Simulation summary

| Compound | Space group | Case | Functional | Remark | Surface energy γ [J m-2] |
|---|---|---|---|---|---|
| antiperovskite Sc3AlC | Pm-3m | (110) surface | r2SCAN | - | 1.9 |
| CaCu2P2(114) surface | I4/mmm | - | r2SCAN | - | 0.6 |
| Ba3Si4P6(011) surface | P2_1/m | - | r2SCAN | - | 0.6 |
| SmRhGe3(100) surface | I4mm | - | r2SCAN | - | 1.0 |
| Ni2PdP(021) surface | Cmcm | spin polarization neglected | r2SCAN | - | 1.7 |
| CuCd2GaTe4(110) surface | I-42m | - | r2SCAN | - | 0.3 |
| Al8Sb7P | F-43m | (331) surface | r2SCAN | may be polar | 0.8 |
| P4Se5(401) surface | Pna2_1 | - | r²SCAN+D4 | perhaps lowered by a distortion | 0.1 |